Computed values

## (001) FeB-type YNi surface, non-spin-polarized
r²SCAN results
surface energy: 1.3 J/m2

## Ag16ScGa7B8Se32 (I-4), (103) surface
r²SCAN results
remark: may be polar
surface energy: 0.5 J/m2

## orthorhombic rubidium gadolinium bis(molybdate) (Pbcn), (021) facet
r²SCAN results
surface energy: 0.4 J/m2

## (102) orthorhombic Sr₄GaSb surface (Pnma)
r2SCAN+rVV10 results
surface energy: 0.6 J/m2

## (041) orthorhombic lanthanum monogermanide surface (Cmcm)
r²SCAN results
surface energy: 0.9 J/m2

## (211) orthorhombic Ir₃Ge₄ surface (Pnma)
r²SCAN results
surface energy: 1.4 J/m2

## (001) tetragonal Y₄Se₇ surface (P-42m)
r2SCAN+rVV10 results
surface energy: 0.6 J/m2

## (130) monoclinic Sr₃Zn₂Ga surface (C2/c)
r²SCAN results
surface energy: 0.6 J/m2

## (11-23) rhombohedral Zr₂NiAl₃ surface (R-3m)
r²SCAN results
surface energy: 1.9 J/m2

## (210) perovskite-type ScRh₃B surface
r²SCAN results
surface energy: 2.4 J/m2

## Rb4OI2 (I4/mmm), (107) surface
r²SCAN results
remark: may be polar
surface energy: 0.2 J/m2

## (100) Rh2O3(II)-type ferric oxide surface
r2SCAN+U results
surface energy: 1.2 J/m2
observed: Fe2O3 (R-3c): mean surface energy 1.357 J/m²

## (10-1) triclinic Ba₃SrCa₂W₂O₁₂ surface (P1)
r²SCAN results
surface energy: 1.0 J/m2

## (132) tetragonal Cu₉In₁₁Se₂₀ surface (I-4)
r²SCAN results
remark: may be polar
surface energy: 0.4 J/m2

## (101) monoclinic LaAc₄Pt₄ surface (C2/m)
r²SCAN results
surface energy: 0.7 J/m2

## (032) beta-lithium beryllium silicate surface
r²SCAN results
remark: may be polar
surface energy: 1.0 J/m2

## (011) orthorhombic Pu₂Al₃Si₄ surface (Cmce)
r²SCAN results
surface energy: 1.2 J/m2

## LaMgPd (P-62m), (11-21) surface
PBEsol results
surface energy: 1.0 J/m2

## Pd6S (P-31c), (10-11) surface
RPBE results
surface energy: 0.9 J/m2

## La5Al2 (C2/c), (111) surface
r²SCAN results
surface energy: 0.9 J/m2

## (211) B2 TiFe surface, non-spin-polarized
r²SCAN results
surface energy: 3.2 J/m2

## LaSbO4 (C2/c), (110) surface
r²SCAN results
surface energy: 1.0 J/m2

## Sc2RuGa8 (P4/mmm), (113) surface
r²SCAN results
surface energy: 1.1 J/m2

## (131) orthorhombic V₂B₃ surface (Cmcm)
r²SCAN results
surface energy: 2.8 J/m2